Computed values

Calculations on the gas-phase dissociative electron attachment e⁻ + C2F2 → CF⁻ + CF (parent molecule: difluoroacetylene) with PBE0-D3(BJ)//ωB97X-D3(BJ) (remark: not checked against measurements) yield a 0 K thermochemical limit for the reaction of 4.50 eV.

With r2SCAN with HSE06 band edges, we obtain for the Ar_{i} defect in magnesium oxide (remark: the carriers may be the host's own; a lower state may be missing) a lowest stable charge state of 0.00 e.

Calculations on the reaction [C5H4N]* + RuCp2 → C5H5* + [C5H4N]Ru(C5H5)* (RuCp2 = bis(cyclopentadienyl)ruthenium) at a full inhibitor layer of pyridine (bound by pyridine → C5H4N* + ½ H2; 4.5 per nm²) on clean (100) surface of TiN (1.78 nm² supercell, gas pressure 10 Pa) with transition-state theory on optB88-vdW//r2SCAN+rVV10 (remark: not checked against measurements; from a constrained structure, not a true saddle; with estimated vibrations) yield a log10[k(250 °C)/s⁻¹] for the adsorbed precursor state reacting of -45.7.

With rev-vdW-DF2, we obtain for CCCCC adsorbed on Ir(211) a net adsorbate charge (Bader partitioning of the electron density) of -0.76 e, a Δφ on adsorption at 1.09 nm² per adsorbate of 0.00 eV and a top harmonic vibrational frequency of the adsorbed species of 1833 1/cm.

Calculations on an O atom (neighbours Ga at 1.85 Å (which has 3 O), Ga at 1.93 Å (4 O), Ga at 1.94 Å (4 O); 3.0 Å from the defect) at an O vacancy (charge +1; the missing O was bonded to 1 In and 2 Ga; nearest metals Ga at 1.8 Å, Ga at 2.0 Å, In at 2.5 Å, In at 3.2 Å and Ga at 3.7 Å) in amorphous InGaZnO4 quenched at 3 K/ps with LAK on r2SCAN geometries (remark: a learned potential made the glass; this form is never the stable one in HSE06) yield a local s spin magnetization inside the PAW sphere of 0.005 electrons and a p spin population ρ_p inside the atom's PAW sphere of 0.050 electrons.

With CCSD(T)//ωB97X-D3(BJ), we obtain for the gas-phase addition MoO2I2 + NH3 → MoO(NH2)(OH)I2 (remark: not checked against measurements) an enthalpy change from reactants to products at 298 K of 30.9 kJ/mol.

With r2SCAN+rVV10, we obtain for polar orthorhombic ZrO2 (space group 29) with cation-site Mg at 3.12% and compensating O vacancies on 1.56% of the O sublattice ((001) film, +2% biaxial strain, Zr31MgO63 SQS cell, homogeneous polarization switching with polar and spacer layers interchanged) a V_TS per cation of 35.00 Å³ and a calculated electronic band gap (at the transition state) of 4.04 eV.

With one-shot HSE06 on r2SCAN+rVV10 orbitals and geometries, we obtain for a substrate-free ZrO2 film 8 cation layers thick, cut parallel to the (101) plane of the non-polar Pbcn crystal (Miller indices referred to a 5.0 × 5.6 × 5.2 Å cell, clean surface) (remark: not checked against measurements; the Pbcn crystal isn't quite a minimum; the film left that phase as it relaxed, and what it became depends on the search) a slab energy in excess of the bulk crystal divided by the total area of both surfaces of 1.095 J m⁻² and a ΔE_tot w.r.t. the bulk P21/c phase of 454.9 meV per cation.

Calculations on the F–W pair (neutral atoms, isolated) (energies in the center-of-mass system, classical scattering by the repulsive branch of the lowest state identified) with scalar-relativistic CCSD(T) (remark: not checked against measurements) yield a MTCS at 100 eV of 2.90 Å², a MTCS at 300 eV of 1.81 Å², a MTCS at 1000 eV of 0.970 Å² and a MTCS at 3000 eV of 0.479 Å².

Calculations on a near-interfacial C atom occupying one Si site in a stack of SiO2 on the polar planes of 4H-SiC (within the 4H-SiC layer, 1.4 Å from its C-polar (000-1) face adjoining SiO2 at interface 2, site bonded to 4 C) with HSE06 hybrid DFT (remark: one site in one model; one charge is only metastable; this method missed its lab check) yield a +1/0 trap level above the valence band edge of 4H-SiC of -0.06 eV, a +1/0 charge-transition level with respect to the 4H-SiC CBM, positive below it of 3.20 eV, a thermodynamic charge-state transition energy (+1/0) measured from the valence band top of amorphous SiO2 of 2.30 eV, a CTL (+1/0) depth below the a-SiO2 CBM of 5.17 eV, a 0/-1 trap level above the valence band edge of 4H-SiC of 3.63 eV and a 0/-1 charge-transition level with respect to the 4H-SiC CBM, positive below it of -0.50 eV.

Calculations on the gas-phase reaction SiCl3(CH2CH2CH3) + Si(NH2)4 → SiCl2(NH2)(CH2CH2CH3) + SiCl(NH2)3 (second reactant: a molecular model of an amino group; surface modeled: silicon nitride) with ωB97X-D3(BJ) yield a Δ‡S at 298 K and 1 bar (singlet PES, referenced to separated reactants) of -188.6 J/(mol K) and a ZPVE term in the enthalpy barrier for the singlet channel with respect to infinitely separated reactants of 9.9 kJ/mol.

Calculations on Mo vacancy in Mo3Si in Pm-3n with r2SCAN + dilute-defect thermodynamics (remark: this method missed its lab check on diffusion in compounds) yield an E_f^eff (300 °C, stoichiometric) of 2.03 eV, an effective defect formation energy E_f,eff from the local Arrhenius slope of concentration at 300 °C, off-stoichiometric with 0.2 at.% excess Mo of 2.51 eV and an effective defect formation energy E_f,eff from the local Arrhenius slope of concentration at 300 °C, off-stoichiometric with 0.2 at.% excess Si of 1.55 eV.